Simulation summary

PBEsol ΔSCF on r2SCAN+rVV10 geometries run on clean W(110) surface, surface W atom (bonded to H and 10 W, and to C of the adsorbate; level with the adsorbate-free surface's top heavy atom; one of 2 alike) beside the adsorbed product of the step NMe2* → NMe* + CH3* (earlier: NMe2 is adsorbed alone), coverage 0.88 × 10¹⁴ cm⁻² (remark: its lab check passed, but had no case like this; the product may have lower forms) finished: E_B(W 4f7/2) (E_F = 0, calibrated to one experimental line) = 31.24 eV, W 4f7/2 BE shift from the substrate signal = -0.15 eV